Calculated properties

DFT-PBEsol gives Sn2PbSiO8 (Imm2) (remark: without LO-TO splitting) a highest-frequency Γ mode without LO–TO splitting of 768 cm-1.
DFT (r2SCAN) predicts that CsTlCaBrI3 (Imm2) has a CBM effective mass of 0.82 m0.
DD-RSH-CAM predicts that Sc2Se2S (Immm) has a theoretical band gap Eg of 1.47 eV.
hybrid DFT (HSE06) predicts that InB3N2As2 (Amm2) (remark: doubtful: it relaxed to a cell whose proportions differ from the given one's by over 8%) has a cell volume per atom of 17.7 Å3/atom.